Calculated properties

Sm4Cd2PdPtO12 (P21/c) by the study of doping limits (r2SCAN, against HSE06's band edges) => n-type Fermi-level limit below E_C 0.79 eV, p-type pinning energy relative to the VBM 0.50 eV, lower of the n-type and p-type doping limits 0.50 eV
Al6As8MgSi (Pmn21, no. 31) by the study of doping limits (r2SCAN, against HSE06's band edges) => n-type Fermi-level limit below E_C 0.74 eV, p-type pinning energy relative to the VBM 0.62 eV, lower of the n-type and p-type doping limits 0.62 eV
Ga7Se10 (R32, no. 155) by the study of doping limits (r2SCAN+rVV10, against HSE06's band edges) => n-type Fermi-level limit below E_C 0.52 eV
Bi2Al4O9 (Pbam) by the study of doping limits (r2SCAN, against HSE06's band edges) => n-type Fermi-level limit below E_C 0.77 eV, p-type pinning energy relative to the VBM 0.60 eV
ordered Sn0.75Ge0.25O2 (P21/c, no. 14) by the study of doping limits (r2SCAN, against HSE06's band edges) => n-type Fermi-level limit below E_C -2.10 eV
ZnInAsSe (R3m) by the study of doping limits (r2SCAN+rVV10, against HSE06's band edges) => n-type Fermi-level limit below E_C -0.04 eV
CuGaO6Si2 (C2/c, no. 15) by the study of doping limits (r2SCAN, against HSE06's band edges) => n-type Fermi-level limit below E_C 2.67 eV
CuLiN4P2 (P2221, no. 17) by the study of doping limits (r2SCAN, against HSE06's band edges) => n-type Fermi-level limit below E_C 2.30 eV, p-type pinning energy relative to the VBM -1.40 eV
Ag3Al4LiMg4O16Zn4 (P1, no. 1) by the study of doping limits (r2SCAN, against HSE06's band edges) => n-type Fermi-level limit below E_C 1.06 eV, p-type pinning energy relative to the VBM 1.07 eV, lower of the n-type and p-type doping limits 1.06 eV
anti-Ruddlesden-Popper OP2Sr4 by the study of doping limits (r2SCAN+rVV10, against HSE06's band edges) => n-type Fermi-level limit below E_C -0.44 eV
InO6Tl3 (Ibca, no. 73) by the study of doping limits (r2SCAN, against HSE06's band edges) => n-type Fermi-level limit below E_C -2.43 eV, p-type pinning energy relative to the VBM 1.02 eV
AlLaN2 (I-42d, no. 122) by the study of doping limits (r2SCAN, against HSE06's band edges) => n-type Fermi-level limit below E_C 1.34 eV
Bi3K4O12Sb (R-3, no. 148) by the study of doping limits (r2SCAN, against HSE06's band edges) => n-type Fermi-level limit below E_C -1.22 eV
GeO4Rb4 (C2/c, no. 15) by the study of doping limits (r2SCAN, against HSE06's band edges) => n-type Fermi-level limit below E_C -0.01 eV
Na2CuVO4 (Pc) by the study of doping limits (r2SCAN, against HSE06's band edges) => n-type Fermi-level limit below E_C 1.52 eV
Au2Cs2S4Sn (Fddd, no. 70) by the study of doping limits (r2SCAN+rVV10, against HSE06's band edges) => n-type Fermi-level limit below E_C 0.59 eV, p-type pinning energy relative to the VBM 0.38 eV
InKSe2 (I4/mcm, no. 140) by the study of doping limits (r2SCAN, against HSE06's band edges) => n-type Fermi-level limit below E_C 0.37 eV
GeSSe4W2 (P3m1, no. 156) by the study of doping limits (r2SCAN+rVV10, against HSE06's band edges) => n-type Fermi-level limit below E_C 0.41 eV
CdSnSbP (Cc) by the study of doping limits (r2SCAN+rVV10, against HSE06's band edges) => n-type Fermi-level limit below E_C -0.28 eV, p-type pinning energy relative to the VBM -0.08 eV
Rb3S32Ta3W13 (P-6m2, no. 187) by the study of doping limits (r2SCAN+rVV10, against HSE06's band edges) => n-type Fermi-level limit below E_C 0.79 eV, p-type pinning energy relative to the VBM 0.95 eV, lower of the n-type and p-type doping limits 0.79 eV
ordered Mg0.25Cd0.5Zn0.25O (Imma, no. 74) by the study of doping limits (r2SCAN, against HSE06's band edges) => n-type Fermi-level limit below E_C -0.79 eV, p-type pinning energy relative to the VBM 0.52 eV
Ba4HfO6 (R-3c, no. 167) by the study of doping limits (r2SCAN, against HSE06's band edges) => n-type Fermi-level limit below E_C 0.57 eV
GaGe2Sb (I-42d, no. 122) by the study of doping limits (r2SCAN+rVV10, against HSE06's band edges) => n-type Fermi-level limit below E_C 0.41 eV, p-type pinning energy relative to the VBM -0.39 eV
CaO4Ta2 (Pbcm, no. 57) by the study of doping limits (r2SCAN, against HSE06's band edges) => n-type Fermi-level limit below E_C 1.33 eV